Computed values

Compound  Space group  Method  Energy above the ground-state hull [meV/atom]  Crystal binding energy relative to isolated atoms [eV atom⁻¹]  Density [g/cm3]  Formation energy with SOC [eV atom⁻¹]
lithium thorium tin chloride (Li2ThSnCl8)  P-1, no. 2  r2SCAN+rVV10  83  3.97  3.27  -2.006